Simulation summary

amorphous ternary oxide containing indium and zinc in a mole ratio of 1 to 3, O atom (bonded to 2 In and 2 Zn; 3.43 Å from the defect) at interstitial H (charge +1; as a hydroxyl; nearest metals Zn at 2.5 Å, In at 2.6 Å, Zn at 2.6 Å, Zn at 2.6 Å and Zn at 2.6 Å); DFT (r2SCAN) (remark: such values missed their lab check; a learned potential made the glass); ¹⁷O quadrupolar coupling constant C_Q: 2.51 MHz; asymmetry η_Q of the quadrupole coupling tensor: 0.47
amorphous ternary oxide containing indium and gallium in a mole ratio of 1 to 2, O atom (bonded to 3 Ga; 3.71 Å from the defect) at interstitial H (charge +1; as a hydroxyl; nearest metals Ga at 2.3 Å, In at 2.5 Å, In at 2.5 Å, Ga at 2.7 Å and Ga at 2.9 Å); HSE06 on r2SCAN geometries (remark: such values missed their lab check; a learned potential made the glass); ¹⁷O quadrupolar coupling constant C_Q: 5.71 MHz
a-InGaZnO4 (low density, 5.53 g/cc), O atom (bonded to 1 In, 1 Ga and 2 Zn; 3.61 Å from the defect) at interstitial H (charge -1; as H on metal; nearest metals Zn at 1.7 Å, In at 1.9 Å, Zn at 2.9 Å, In at 2.9 Å and In at 3.4 Å); HSE06 on r2SCAN geometries (remark: such values missed their lab check; a learned potential made the glass; usually not the lowest form at this charge); ¹⁷O quadrupolar coupling constant C_Q: -3.81 MHz
amorphous In-Ga-Zn oxide (In:Ga:Zn = 1:1:4), O atom (bonded to 1 In and 2 Zn; 3.74 Å from the defect) at an O vacancy holding two H (charge +2; as one H on metal and a hydroxyl; the missing O was bonded to 1 In and 3 Zn; nearest metals Zn at 1.9 Å, Zn at 2.0 Å, Zn at 2.4 Å, In at 2.6 Å and Ga at 3.1 Å); HSE06 on r2SCAN geometries (remark: such values missed their lab check; a learned potential made the glass); ¹⁷O quadrupolar coupling constant C_Q: 5.61 MHz
a-InGaZnO (In:Ga:Zn = 2:3:1), O atom (bonded to 1 In and 2 Ga; 3.78 Å from the defect) at interstitial H (charge -1; as H on metal; nearest metals Zn at 1.6 Å, Ga at 2.6 Å, Ga at 2.7 Å, Ga at 3.1 Å and Ga at 3.1 Å); HSE06 on r2SCAN geometries (remark: such values missed their lab check; a learned potential made the glass; usually not the lowest form at this charge); ¹⁷O quadrupolar coupling constant C_Q: 5.80 MHz
amorphous ternary oxide containing indium and zinc in a mole ratio of 1 to 1, O atom (bonded to 4 In; to 3 In without the defect; 3.47 Å from the defect) at an O vacancy holding one H (charge +1; as H on metal; the missing O was bonded to 4 In; nearest metals In at 2.1 Å, In at 2.1 Å, In at 2.4 Å, In at 2.5 Å and In at 3.6 Å); LAK on r2SCAN geometries (remark: such values missed their lab check; a learned potential made the glass); ¹⁷O quadrupolar coupling constant C_Q: 2.98 MHz
amorphous ternary oxide containing indium and gallium in a mole ratio of 3 to 1, O atom (bonded to 2 In and 2 Ga; 2.89 Å from the defect) at an O vacancy (charge +2; the missing O was bonded to 3 In; nearest metals In at 2.3 Å, In at 2.4 Å, In at 2.5 Å, In at 2.8 Å and Ga at 3.7 Å); HSE06 on r2SCAN geometries (remark: such values missed their lab check; a learned potential made the glass); ¹⁷O quadrupolar coupling constant C_Q: 3.29 MHz
a-InGaZnO (In:Ga:Zn = 4:2:3), O atom (bonded to 2 Ga and 1 Zn; 2.92 Å from the defect) at an O vacancy (charge 0; the missing O was bonded to 2 In and 1 Ga; nearest metals Ga at 1.6 Å, In at 1.8 Å, In at 1.9 Å, In at 3.1 Å and Ga at 3.3 Å); DFT (r2SCAN) (remark: such values missed their lab check; a learned potential made the glass); ¹⁷O quadrupolar coupling constant C_Q: 4.64 MHz; asymmetry η_Q of the quadrupole coupling tensor: 0.50
a-InGaZnO (In:Ga:Zn = 3:1:1), O atom (bonded to 2 In and 2 Ga; 3.79 Å from the defect) at interstitial H (charge -1; as a hydroxyl; nearest metals Zn at 2.3 Å, Zn at 2.4 Å, Ga at 2.5 Å, Ga at 2.6 Å and In at 2.6 Å); LAK on r2SCAN geometries (remark: such values missed their lab check; a learned potential made the glass; it may ionize in a larger cell; metals trap two of the electrons, and in HSE06 such forms are almost never as stable as charge +1); ¹⁷O quadrupolar coupling constant C_Q: -1.90 MHz
amorphous Ga2O3 (a-Ga2O3), O atom (bonded to 3 Ga; 3.50 Å from the defect) at interstitial H (charge -1; as a hydroxyl; nearest metals Ga at 2.4 Å, Ga at 2.4 Å, Ga at 2.8 Å, Ga at 3.0 Å and Ga at 3.3 Å); DFT (r2SCAN) (remark: such values missed their lab check; a learned potential made the glass; metals trap two of the electrons, and in HSE06 such forms are almost never as stable as charge +1; includes a lasting rearrangement of the glass); ¹⁷O quadrupolar coupling constant C_Q: 5.61 MHz; asymmetry η_Q of the quadrupole coupling tensor: 0.34
a-InGaZnO (In:Ga:Zn = 10:1:1), O atom (bonded to 3 In and 1 Ga; 3.26 Å from the defect) at interstitial H (charge +1; as a hydroxyl; nearest metals In at 2.7 Å, In at 2.7 Å, In at 2.8 Å, In at 2.8 Å and In at 2.9 Å); LAK on r2SCAN geometries (remark: such values missed their lab check; a learned potential made the glass; the sign means little, as η is near 1); ¹⁷O quadrupolar coupling constant C_Q: 2.04 MHz
a-InGaZnO (In:Ga:Zn = 2:2:1), O atom (bonded to 3 In and 1 Zn at 1.96 to 2.36 Å), defect-free, quenched sample 7; r2SCAN with semicore states (remark: such values missed their lab check; a learned potential made the glass); ¹⁷O quadrupolar coupling constant C_Q: -3.18 MHz
a-InGaZnO (In:Ga:Zn = 1:3:6), O atom (bonded to 4 Zn; 3.06 Å from the defect) at an O vacancy (charge 0; the missing O was bonded to 1 Ga and 3 Zn; nearest metals Zn at 1.5 Å, Zn at 1.6 Å, Zn at 1.9 Å, Ga at 2.6 Å and Zn at 3.1 Å); LAK on r2SCAN geometries (remark: such values missed their lab check; a learned potential made the glass; includes a lasting rearrangement of the glass); ¹⁷O quadrupolar coupling constant C_Q: -2.22 MHz
a-InGaZnO (In:Ga:Zn = 2:1:1), O atom (bonded to 2 In and 1 Ga; 2.84 Å from the defect) at an O vacancy holding one H (charge -1; as H on metal; the missing O was bonded to 2 In and 1 Ga; nearest metals Ga at 1.5 Å, In at 1.7 Å, In at 2.3 Å, Ga at 3.8 Å and In at 3.9 Å); LAK on r2SCAN geometries (remark: such values missed their lab check; a learned potential made the glass; metals trap two of the electrons, and in HSE06 such forms are almost never as stable as charge +1); ¹⁷O quadrupolar coupling constant C_Q: 5.22 MHz
a-InGaZnO (In:Ga:Zn = 1:3:2), O atom (bonded to 1 In, 1 Ga and 1 Zn; 3.97 Å from the defect) at interstitial H (charge -1; as a hydroxyl; nearest metals Ga at 2.5 Å, Zn at 2.5 Å, Ga at 2.6 Å, In at 3.0 Å and Zn at 3.4 Å); HSE06 on r2SCAN geometries (remark: such values missed their lab check; a learned potential made the glass; metals trap two of the electrons, and in HSE06 such forms are almost never as stable as charge +1); ¹⁷O quadrupolar coupling constant C_Q: 4.88 MHz
amorphous ternary oxide containing indium and zinc in a mole ratio of 1 to 2, O atom (bonded to 1 In and 3 Zn; 3.85 Å from the defect) at an O vacancy holding two H (charge +2; as one H on metal and a hydroxyl; the missing O was bonded to 2 In and 2 Zn; nearest metals Zn at 2.0 Å, In at 2.1 Å, In at 2.6 Å, Zn at 3.0 Å and Zn at 3.0 Å); HSE06 on r2SCAN geometries (remark: such values missed their lab check; a learned potential made the glass); ¹⁷O quadrupolar coupling constant C_Q: 3.24 MHz
a-InGaZnO (In:Ga:Zn = 1:4:1), O atom (bonded to 1 In and 2 Ga; 2.79 Å from the defect) at interstitial H (charge -1; as H on metal; nearest metals In at 1.9 Å, In at 2.0 Å, Zn at 2.8 Å, In at 2.9 Å and Ga at 3.2 Å); HSE06 on r2SCAN geometries (remark: such values missed their lab check; a learned potential made the glass; usually not the lowest form at this charge); ¹⁷O quadrupolar coupling constant C_Q: 4.84 MHz
amorphous ternary oxide containing indium and zinc in a mole ratio of 2 to 1, O atom (bonded to 2 In and 2 Zn; 2.98 Å from the defect) at an O vacancy holding two H (charge 0; as two H on metals; the missing O was bonded to 2 In and 2 Zn; nearest metals In at 2.1 Å, Zn at 2.2 Å, Zn at 2.3 Å, In at 2.3 Å and Zn at 3.3 Å); LAK on r2SCAN geometries (remark: such values missed their lab check; a learned potential made the glass); ¹⁷O quadrupolar coupling constant C_Q: 2.24 MHz
amorphous ternary oxide containing gallium and zinc in a mole ratio of 2 to 1, O atom (neighbours Ga at 1.80 Å (which has 4 O), Zn at 1.89 Å (4 O), Zn at 1.93 Å (4 O); 3.23 Å from the defect) at interstitial H (charge -1; as H on metal; nearest metals Ga at 1.6 Å, Ga at 2.1 Å, Ga at 2.9 Å, Zn at 3.1 Å and Zn at 3.2 Å); HSE06 on r2SCAN geometries (remark: such values missed their lab check; a learned potential made the glass; usually not the lowest form at this charge; includes a lasting rearrangement of the glass); ¹⁷O quadrupolar coupling constant C_Q: 5.38 MHz; asymmetry η_Q of the quadrupole coupling tensor: 0.38
amorphous In-Zn oxide (In:Zn = 1:5), O atom (bonded to 1 In and 3 Zn; 3.04 Å from the defect) at an O vacancy holding one H (charge -1; as H on metal; the missing O was bonded to 4 Zn; nearest metals Zn at 1.8 Å, Zn at 1.9 Å, Zn at 2.4 Å, Zn at 2.6 Å and Zn at 3.2 Å); DFT (r2SCAN) (remark: such values missed their lab check; a learned potential made the glass; it may ionize in a larger cell; metals trap two of the electrons, and in HSE06 such forms are almost never as stable as charge +1); ¹⁷O quadrupolar coupling constant C_Q: 1.38 MHz; asymmetry η_Q of the quadrupole coupling tensor: 0.89
amorphous In-Ga oxide (In:Ga = 1:1), O atom (bonded to 1 In and 2 Ga at 1.88 to 2.27 Å), defect-free, quenched sample 3; HSE06 on r2SCAN geometries (remark: such values missed their lab check; a learned potential made the glass); ¹⁷O quadrupolar coupling constant C_Q: 4.98 MHz
amorphous ternary oxide containing indium and gallium in a mole ratio of 2 to 1, O atom (bonded to 2 In and 2 Ga at 1.90 to 2.33 Å), defect-free, quenched sample 2; r2SCAN with semicore states (remark: such values missed their lab check; a learned potential made the glass); ¹⁷O quadrupolar coupling constant C_Q: 2.26 MHz
amorphous ternary oxide containing gallium and zinc in a mole ratio of 5 to 1, O atom (bonded to 3 Ga; 3.42 Å from the defect) (the lower in coupling of 2 such) at an O vacancy holding one H (charge +1; as H on metal; the missing O was bonded to 2 Ga and 1 Zn; nearest metals Ga at 1.9 Å, Ga at 2.0 Å, Ga at 3.2 Å, Ga at 3.3 Å and Zn at 3.5 Å); HSE06 on r2SCAN geometries (remark: such values missed their lab check; a learned potential made the glass); ¹⁷O quadrupolar coupling constant C_Q: 5.61 MHz
amorphous In-Ga-Zn oxide (In:Ga:Zn = 3:1:2), O atom (bonded to 1 In and 2 Ga; 2.81 Å from the defect) at interstitial H (charge +1; as a hydroxyl; nearest metals Ga at 2.4 Å, In at 2.6 Å, In at 2.6 Å, Zn at 2.7 Å and In at 2.8 Å); DFT (r2SCAN) (remark: such values missed their lab check; a learned potential made the glass); ¹⁷O quadrupolar coupling constant C_Q: 4.86 MHz; asymmetry η_Q of the quadrupole coupling tensor: 0.29
amorphous In2O3 (a-In2O3), O atom (bonded to 4 In; 3.62 Å from the defect) at interstitial H (charge +1; as a hydroxyl; nearest metals In at 2.6 Å, In at 2.6 Å, In at 2.8 Å, In at 2.8 Å and In at 3.5 Å); DFT (r2SCAN) (remark: such values missed their lab check; a learned potential made the glass); ¹⁷O quadrupolar coupling constant C_Q: 2.20 MHz; asymmetry η_Q of the quadrupole coupling tensor: 0.44
amorphous ternary oxide containing indium and gallium in a mole ratio of 1 to 5, O atom (bonded to 2 In and 2 Ga at 1.96 to 2.32 Å), defect-free, quenched sample 1; LAK on r2SCAN geometries (remark: such values missed their lab check; a learned potential made the glass); ¹⁷O quadrupolar coupling constant C_Q: 1.26 MHz
a-InGaZnO (In:Ga:Zn = 4:1:1), O atom (bonded to 2 In and 1 Zn; 3.97 Å from the defect) at interstitial H (charge -1; as H on metal; nearest metals In at 1.8 Å, Zn at 2.1 Å, In at 2.6 Å, Zn at 2.8 Å and In at 3.0 Å); HSE06 on r2SCAN geometries (remark: such values missed their lab check; a learned potential made the glass; usually not the lowest form at this charge); ¹⁷O quadrupolar coupling constant C_Q: 5.58 MHz
amorphous ternary oxide containing indium and zinc in a mole ratio of 5 to 1, O atom (bonded to 4 In at 2.11 to 2.32 Å), defect-free, quenched sample 2; r2SCAN with semicore states (remark: such values missed their lab check; a learned potential made the glass; the sign means little, as η is near 1); ¹⁷O quadrupolar coupling constant C_Q: -1.64 MHz
a-InGaZnO (In:Ga:Zn = 5:1:3), O atom (bonded to 2 In and 2 Zn; 3.40 Å from the defect) at an O vacancy (charge 0; the missing O was bonded to 3 In and 1 Zn; nearest metals In at 1.7 Å, In at 1.8 Å, In at 2.7 Å, Zn at 2.7 Å and In at 3.6 Å); LAK on r2SCAN geometries (remark: such values missed their lab check; a learned potential made the glass); ¹⁷O quadrupolar coupling constant C_Q: -1.83 MHz
a-InGaZnO (In:Ga:Zn = 3:2:1), O atom (bonded to 3 In and 1 Ga; 2.88 Å from the defect) at an O vacancy (charge +2; the missing O was bonded to 2 In and 2 Ga; nearest metals In at 2.2 Å, Ga at 2.2 Å, Ga at 2.3 Å, In at 2.4 Å and In at 3.0 Å); LAK on r2SCAN geometries (remark: such values missed their lab check; a learned potential made the glass; includes a lasting rearrangement of the glass); ¹⁷O quadrupolar coupling constant C_Q: 1.92 MHz
a-InGaZnO (In:Ga:Zn = 5:1:6), O atom (bonded to 2 In and 1 Zn; to 1 In and 2 Zn without the defect; 2.61 Å from the defect) at interstitial H (charge -1; as H on metal; nearest metals Zn at 1.7 Å, Zn at 1.7 Å, Zn at 1.8 Å, In at 2.9 Å and Zn at 3.3 Å); DFT (r2SCAN) (remark: such values missed their lab check; a learned potential made the glass; usually not the lowest form at this charge; includes a lasting rearrangement of the glass); ¹⁷O quadrupolar coupling constant C_Q: 3.43 MHz; asymmetry η_Q of the quadrupole coupling tensor: 0.48